DFT results

Task: estimate the r2SCAN+D3(BJ)-ATM result for Sc at the Hf position in monoclinic HfAg2RbCsSe4 [P2, monoclinic] (sublattice concentration 1/4).
Answer: calculated largest spacing between adjacent energy levels near the Fermi level 2.244 eV and calculated gap between the highest occupied and lowest unoccupied levels 0.000 eV

Q: What does HSE12 give for tetragonal ZnAg5Mg [P4/mmm, tetragonal]?
A: The DOS near E_F (about ±0.4 eV) is 0.257 states/eV per atom.